[PBEsol] In3Ga2AlN6 (Pmm2): vt (polycrystal) = 3.444 km s⁻¹, θD from elastic constants = 485.5 K
[PET-OMAD-S (machine-learned potential)] Mg₄Cd₂TeSe₅ (P1): vt (polycrystal) = 1.744 km s⁻¹, θD from elastic constants = 193.2 K
[LDA] ordered NaBeSb₀.₅As₀.₅ (P-6m2), 1 + 1 superlattice: vt (polycrystal) = 2.925 km s⁻¹, θD from elastic constants = 355.9 K
[PBEsol] TiTa₂Mn₃ (P4/mmm): vt (polycrystal) = 2.890 km s⁻¹, θD from elastic constants = 404.4 K
[HISS] La₅ScIn₂N₂ (I4/mmm): vt (polycrystal) = 2.813 km s⁻¹, θD from elastic constants = 315.2 K
[PET-OMat-S+D3(BJ) (machine-learned potential)] Hg₃Al₃S₃I₂Br (P31m): vt (polycrystal) = 1.431 km s⁻¹, θD from elastic constants = 155.0 K
[MACE-MPA-0 (machine-learned potential)] Nb₈Ag₃Pd (C2/m): vt (polycrystal) = 2.530 km s⁻¹, θD from elastic constants = 324.1 K
[PBEsol] GaAl2As2Sb (I-4m2): vt (polycrystal) = 2.851 km s⁻¹, θD from elastic constants = 323.6 K
[SevenNet-0 (machine-learned potential)] ZnGaAlS₂O₂ (C2): vt (polycrystal) = 2.807 km s⁻¹, θD from elastic constants = 361.2 K
[PBEsol] NaIn2I3 (Immm): vt (polycrystal) = 1.168 km s⁻¹, θD from elastic constants = 116.6 K
[PBEsol] Cs₂PbZn₂S₄ (C2/m): vt (polycrystal) = 1.900 km s⁻¹, θD from elastic constants = 210.1 K
[MACE-MPA-0 (machine-learned potential)] CdZn3Te3Se (Pmm2): vt (polycrystal) = 1.861 km s⁻¹, θD from elastic constants = 199.9 K
[vdW-DF] AlRhF6 (R-3): vt (polycrystal) = 3.177 km s⁻¹, θD from elastic constants = 458.7 K
[PBEsol] ordered SrS₀.₂₅Se₀.₇₅ (Cmmm): vt (polycrystal) = 2.618 km s⁻¹, θD from elastic constants = 281.4 K
[PBEsol] K₂MgH₃F (Immm): vt (polycrystal) = 3.203 km s⁻¹, θD from elastic constants = 424.3 K
[PET-OMat-S (machine-learned potential)] Mo₂SnPb₃ (Fmm2): vt (polycrystal) = 2.119 km s⁻¹, θD from elastic constants = 247.8 K